otherwise clean InP(001) with the (2×4) mixed-dimer reconstruction, reaction AsH3(g) + CH3* → AsH2* + CH4(g) (exchange with a surface group; the molecule's H atom bonds to the surface group's C atom, and the rest of the molecule stays on the surface) at a surface In atom, H on an adjacent P, 2.77 nm² surface cell
functional: r²SCAN+rVV10
remark: not checked against measurements
activation barrier (from the adsorbed state): 1.23 eV
transition-state energy (relative to the separated reactants): 0.95 eV
reverse barrier (from the adsorbed products): 2.16 eV
overall barrier (largest rise from any state to a later one, desorption included): 1.23 eV

Si (space group Fd-3m), ordered alloy with In on 1 of 16 Si sites, neutral Si15In cell of symmetry F-43m, in shear on (111) along [11-2], other stresses relaxed
functional: r2SCAN
strain energy (at 42% shear strain): 312.0 meV/atom

β-Si3N4(0001) with 6.0 surface NH2 and 6.0 surface NH species per square nanometre, reaction N-H* + N-SiH2(NHtBu)* → (N)2SiH2* + tBuNH2 (later ligand exchange; following N-H* + SiH2(NHtBu)2 → N-SiH2(NHtBu)* + tBuNH2; the grafted Si is bonded to one NH of the surface), lateral cell area of 1.50 nm²
functional: ωB97M-V//r²SCAN+rVV10
remark: not checked against measurements
reaction energy (to the separated products): 0.61 eV
reaction energy (to the adsorbed products, before desorption): 0.30 eV
desorption energy of the gaseous product: 0.32 eV

loss of one Cl atom from adsorbed SiH2Cl to the Mo(111) surface, leaving SiH2* and Cl*
functional: r²SCAN+rVV10//rev-vdW-DF2
remark: the same calculation in rev-vdW-DF2 missed its lab check; no saddle was found on the path
energy of the proposed path's top above the adsorbed reactant: 0.01 eV

AlNi (space group Pm-3m, #221), Zn replacing Ni (Zn_Ni)
functional: optB86b-vdW on r²SCAN geometries
remark: not checked against measurements
solution energy (against bulk Zn and bulk Ni): 1.45 eV

aqueous cleavage of the Si-O bond of Si((CH2)3NH2)(OH)2-OSiH3 (a cluster model of a low-k film or a silane's monolayer) by water, 3 additional explicit water molecules, pure water, associative mechanism
functional: ωB97M-V/SMD//B3LYP-D4
remark: this method missed its lab check
gas-phase electronic part of the Gibbs energy barrier at 25 °C: -29.3 kJ/mol
continuum solvation part of the Gibbs energy barrier at 25 °C: 32.2 kJ/mol
zero-point part of the Gibbs energy barrier at 25 °C: 12.5 kJ/mol
thermal enthalpy part of the Gibbs energy barrier at 25 °C: -2.2 kJ/mol
entropic (-TΔS) part of the Gibbs energy barrier at 25 °C: 51.4 kJ/mol

Si0.5Ge0.5(100)-(2×1):H with one H per dimer atom, C atom (in C5H11O2; bonded to 4 C) of reacted tBuCOOH (turned into C5H11O2 (with H from the slab, on Si)), adsorbed at a surface density of 0.82 × 10¹⁴ per cm²
functional: HSE06 ΔSCF on r²SCAN+rVV10 geometries
remark: one random arrangement of the alloy; other products may be lower
core-level C 1s binding energy (from the vacuum level of the adsorbate-free surface, calibrated to one measured line): 289.97 eV

Rh(cod)Cp adsorbed on Rh(111) precovered with 5.7 NH per nm², 1.57 nm² cell, cod: 1,5-cyclooctadiene
functional: rev-vdW-DF2
longest Rh-C bond length within the adsorbate: 2.29 Å
longest C-C bond length within the adsorbate: 1.54 Å

freestanding (112)-oriented tetragonal HfO2 (P42/nmc) thin film with a thickness of 8 cation layers, reference cell for hkl: 3.6 × 3.6 × 5.2 Å, adsorbate loading per face: 1 H2O per 36 Å²
functional: r²SCAN+rVV10
remark: not checked against measurements; it may have no barrier to the lower form; sensitive to the arrangement of H; only metastable
change from the bulk in the spacing between cation layers 7 and 8 (counted from the face with the higher vacuum level): -8.3 %

amorphous In-Zn-O with In:Zn = 1:2, In atom (neighbours O at 2.05, 2.07, 2.08 and 2.30 Å; nearest metal Zn at 2.86 Å; 2.09 Å from the defect) at an O vacancy (charge +1; the missing O was bonded to 2 In and 1 Zn; nearest metals Zn at 1.7 Å, In at 2.1 Å, In at 2.1 Å, Zn at 2.9 Å and Zn at 3.2 Å)
functional: HSE06 on r²SCAN geometries
remark: a learned potential made the glass; this form is never the stable one in HSE06
net s spin on the atom (in its PAW sphere): 0.028 electrons
net p spin on the atom (in its PAW sphere): 0.034 electrons
net d spin on the atom (in its PAW sphere): 0.012 electrons

TiN(111), with a full layer of NH in the places of the next N, reaction N-H* + Hf(NMe2)4 → N-Hf(NMe2)3* + HNMe2 (Hf(NMe2)4 = tetrakis(dimethylamido)hafnium), 0.93 nm² cell
functional: r²SCAN+rVV10
remark: not checked against measurements; includes a surface proton's move
reaction energy (from the separated reactants to the separated products): -0.92 eV

gas-phase dissociative ionization e⁻ + B(vinyl)3 → B(vinyl)2 + C2H3⁺ + 2 e⁻
functional: B2GP-PLYP-D3(BJ)//ωB97X-D3(BJ)
remark: not checked against measurements; spin-contaminated
thermochemical threshold energy at 0 K: 13.23 eV